{"formula": "amorphous In-Ga-Zn oxide (In:Ga:Zn = 1:3:2)", "case": "O atom (bonded to 1 In, 2 Ga and 1 Zn at 1.86 to 2.45 Å), defect-free, quenched sample 8", "xc": "LAK on r2SCAN geometries", "remark": "such values missed their lab check; a learned potential made the glass; the sign means little, as η is near 1", "oxygen-17 quadrupolar coupling C_Q [MHz]": 1.89}
{"formula": "α-cristobalite SiO2(101) with 4.9 single silanols per nm²", "case": "band of the bend of OH bonded to Si (mixed with the Si-O stretch of OH bonded to Si; one mode per cell) at the reacting site after the step O-HfCl3* + H2S → O-HfCl2(SH)* + HCl (earlier: HfCl4 binds at O-H and loses Cl as HCl), 1.6 nm² cell", "xc": "rev-vdW-DF2", "remark": "not checked against measurements; the product may have lower forms", "IR intensity per cell from the dynamic dipole normal to the surface [km/mol]": 9.9}
{"formula": "hydroxyl-covered (0001) face of alpha-Al₂O₃ with 15.3 bridged OH groups/nm²", "case": "band of the O-H stretch of hydrogen-bonded OH bonded to two Al (the higher in wavenumber of 2 such; one mode per cell) at the reacting site after the step O-H* + (O)2MoF4* → (O)3MoF3* + HF (earlier: MoF6 binds at O-H and loses F as HF, then the grafted group loses F as HF to another O-H), A_cell = 1.4 nm²", "xc": "r2SCAN+rVV10", "remark": "such values missed their lab check in r2SCAN+rVV10; the product may have lower forms; rough for a hydrogen-bonded group", "anharmonic frequency (Morse estimate) [1/cm]": 3396}
{"formula": "hexagonal elemental ruthenium (Ru)", "sg": "P6₃/mmc, hexagonal", "case": "H-N pair (interstitial H and interstitial N), supercell with 96 lattice sites", "xc": "DFT (r2SCAN)", "H–N separation in the most stable configuration found [Å]": 4.26}